Computed values

ordered Ta<sub>3</sub>Ge<sub>0.5</sub>Si<sub>0.5</sub> (Pm-3, No. 200) by r²SCAN => density of states N(E) averaged over approximately E<sub>F</sub> ± 0.2 eV 0.990 states/eV per atom
WZr2TiSi4 (Pm), on the lattice of HfZr2TiSi4 by r²SCAN => density of states N(E) averaged over approximately E<sub>F</sub> ± 0.2 eV 0.523 states/eV per atom
A15 Zr3Sn (Pm-3n) by r²SCAN => density of states N(E) averaged over approximately E<sub>F</sub> ± 0.2 eV 1.353 states/eV per atom
Cr<sub>2</sub>CN (P-6m2, No. 187), -4.5% strain along the [0001] axis, no transverse cell relaxation by RPBE => density of states N(E) averaged over approximately E<sub>F</sub> ± 0.2 eV 0.451 states/eV per atom